When a phosphorus-for-nitrogen substitution (PN) (site 4 of 5) in Al<sub>2</sub>B<sub>5</sub>N<sub>5</sub>As<sub>2</sub> (R3m) (dopant: P, 5%) is calculated with r2SCAN+rVV10, the lattice parameter along the a axis is 2.823 angstrom, the length of lattice vector c is 59.46 angstrom, the mean distance between the dopant and its 4 nearest neighbours is 1.855 angstrom and the ΔV<sub>atom</sub>/V<sub>atom</sub> is 2.901 %.